Computed values

A (10-10) slab of FeB2 (iron diboride) (about 10 Å thick, with Co for the outermost Fe) was studied in r2SCAN meta-GGA, where its electronic DOS in a window of about ±0.2 eV centered on the Fermi energy equals 0.419 states/eV per atom.
The (001) surface of magnesium rhodium germanide (MgRh4Ge6) (space group I-42m) (13.6 Å film) was studied in DFT (PBEsol), where its electronic DOS in a window of about ±0.2 eV centered on the Fermi energy equals 0.350 states/eV per atom.
Within r2SCAN+D3(BJ)+SOC, Rh2Au3Zn4 intermetallic (space group P-3m1) is found to have an electronic DOS in a window of about ±0.2 eV centered on the Fermi energy of 0.250 states/eV per atom.
Within r2SCAN+SOC, ZrPtPdIn intermetallic (space group F-43m) is found to have an electronic DOS in a window of about ±0.2 eV centered on the Fermi energy of 0.588 states/eV per atom and an average electron speed at the Fermi level of 4.504 10⁵ m/s.
The (100) surface of barium iridium germanide (BaIrGe) (space group P4/nmm) (6.3 Å film) was studied in DFT (PBEsol), where its electronic DOS in a window of about ±0.2 eV centered on the Fermi energy equals 0.462 states/eV per atom.
half-Heusler MnRhSb was studied in HSE06 hybrid DFT, where its electronic DOS in a window of about ±0.2 eV centered on the Fermi energy equals 0.488 states/eV per atom, its DOS spin polarization near E_F equals -4.80 % and its largest single-site spin moment (m_max) equals 4.312 Bohr magnetons.
Ta2NiSi2 (space group C2/m) was studied in r2SCAN+rVV10, where its electronic DOS in a window of about ±0.2 eV centered on the Fermi energy equals 0.164 states/eV per atom.
Within r2SCAN+D3(BJ), a freestanding sheet of S2Se2SnV (space group P2/m) (2 layers) (remark: doubtful: the cells may differ in a second way, such as a distortion that only some of them made, so their differences needn't come from the stated change) is found to have an electronic DOS in a window of about ±0.2 eV centered on the Fermi energy of 0.372 states/eV per atom, a DOS spin polarization near E_F of 69.15 % and a largest single-site spin moment (m_max) of 1.250 Bohr magnetons.
The (11-20) surface of hafnium tantalum molybdenum carbide (HfTa2MoC3) (space group R3m) (7.8 Å film) was studied in r2SCAN+SOC, where its electronic DOS in a window of about ±0.2 eV centered on the Fermi energy equals 0.537 states/eV per atom.
Within r2SCAN meta-GGA, the (110) surface of CuAl5 intermetallic (space group Pmmm) (9.0 Å film) (remark: doubtful) is found to have an electronic DOS in a window of about ±0.2 eV centered on the Fermi energy of 0.445 states/eV per atom.
Within optPBE-vdW, the (11-20) surface of Au5CuSn6 (space group P-31m) (7.4 Å film) (remark: doubtful) is found to have an electronic DOS in a window of about ±0.2 eV centered on the Fermi energy of 0.561 states/eV per atom.
francium lead antimonide (FrPbSb) (space group C2/m) was studied in HSE06 hybrid DFT, where its electronic DOS in a window of about ±0.2 eV centered on the Fermi energy equals 0.103 states/eV per atom.
Within DFT (PBEsol), Ta5Mo4Ni intermetallic (space group P4/mmm) is found to have an electronic DOS in a window of about ±0.2 eV centered on the Fermi energy of 0.782 states/eV per atom, a G_H of 78.59 GPa, a Young's modulus (Voigt–Reuss–Hill average) of 212.5 GPa, an elastic constant C11 of 382.5 GPa, an elastic constant C12 of 183.1 GPa and an elastic constant C13 of 158.8 GPa.
Within r2SCAN meta-GGA, the (100) surface of CoAg2Al2 intermetallic (space group I4mm) (11.8 Å film) is found to have an electronic DOS in a window of about ±0.2 eV centered on the Fermi energy of 0.366 states/eV per atom, a DOS spin polarization near E_F of -12.45 % and a largest single-site spin moment (m_max) of 1.819 Bohr magnetons.
Within r2SCAN meta-GGA, the (110) surface of La2AgCu intermetallic (space group Pmc2_1) (11.0 Å film) is found to have an electronic DOS in a window of about ±0.2 eV centered on the Fermi energy of 1.014 states/eV per atom.
Within r2SCAN+D3(BJ)-ATM, Sc2O (space group I41/amd) is found to have an electronic DOS in a window of about ±0.2 eV centered on the Fermi energy of 0.574 states/eV per atom.
The (001) surface of Ta2Mo2C3 (space group C2/m) (5.2 Å film) was studied in r2SCAN meta-GGA, where its electronic DOS in a window of about ±0.2 eV centered on the Fermi energy equals 0.492 states/eV per atom.
The (010) surface of cobalt aluminum germanide (Co6Al5Ge) (space group Cmmm) (6.0 Å film) was studied in DFT (PBEsol), where its electronic DOS in a window of about ±0.2 eV centered on the Fermi energy equals 0.772 states/eV per atom and its largest single-site spin moment (m_max) equals 0.000 Bohr magnetons.
The (10-11) surface of Mn3Ga4 intermetallic (space group R-3m) (3.5 Å film) was studied in DFT (PBEsol) (remark: doubtful), where its electronic DOS in a window of about ±0.2 eV centered on the Fermi energy equals 0.603 states/eV per atom and its DOS spin polarization near E_F equals -32.50 %.
Within vdW-DF, the (100) surface of vanadium tantalum carbide (VTaC2) (space group C2/m) (6.5 Å film) is found to have an electronic DOS in a window of about ±0.2 eV centered on the Fermi energy of 0.512 states/eV per atom.
Within DFT-LDA, the (0001) surface of Cu3In2 intermetallic (space group P-3m1) (5.4 Å film) (remark: doubtful) is found to have an electronic DOS in a window of about ±0.2 eV centered on the Fermi energy of 0.427 states/eV per atom.
Within HSE06 hybrid DFT, TaMo6 (space group R-3) is found to have an electronic DOS in a window of about ±0.2 eV centered on the Fermi energy of 0.398 states/eV per atom.
The (001) surface of Au5Cu2 intermetallic (space group C2/c) (3.6 Å film) was studied in HSE06 hybrid DFT, where its electronic DOS in a window of about ±0.2 eV centered on the Fermi energy equals 0.311 states/eV per atom.
Within HSE06 hybrid DFT, the (10-10) surface of Ca3MnGa3Ge2 (space group P-62m) (12.0 Å film) is found to have an electronic DOS in a window of about ±0.2 eV centered on the Fermi energy of 0.289 states/eV per atom, a DOS spin polarization near E_F of -18.30 % and a largest single-site spin moment (m_max) of 4.329 Bohr magnetons.